Within r²SCAN+rVV10//rev-vdW-DF2, cyclo[C(CH2CH3)CH2CH2CHCHCH] adsorbed on Mo(111) (remark: the same calculation in rev-vdW-DF2 missed its lab check) is found to have an E_ads (negative if bound) of -2.91 eV and a formation energy w.r.t. CH4(g) + H2(g) of 5.73 eV.
Within r²SCAN+rVV10, Pca2_1 ZrO2:Sn with 3.12% Sn on the cation sublattice and 1.56% uncompensated O vacancies on the O sublattice (stress-free, single Zr31SnO63 special quasirandom structure, collective polarization reversal through the nonpolar tetragonal intermediate) is found to have a volume per cation site at the transition state of 34.09 Å3 and a calculated band gap Eg (at the transition state) of 3.07 eV.
Within LDA on rescaled PBEsol geometries, the (40-41) surface of Ru (space group P63/mmc) (unreconstructed, terrace ending in a close pair of planes, vicinal to (10-10), second lowest-energy edge termination in PBEsol, whose least coordinated atom is Ru with 6 neighbours) (remark: not checked against measurements) is found to have a WF of 4.90 eV. In experiments on Ru (hcp, P63/mmc), the work function is 4.8 eV (polycrystal).
Within r²SCAN+rVV10, the reaction O-H* + MoOCl4 → O-MoCl4(OH)* on amorphous Si2N2O with 1.7 NH2, 3.4 OH and 3.4 NH per nm² (1.18 nm² cell) (remark: not checked against measurements; its edge-sharing tetrahedra may be unusually reactive; one patch of a glass that a learned potential made; the product is barely a minimum; the slab has a lower form) is found to have an energy change of reaction from isolated reactants to adsorbed products of -0.41 eV.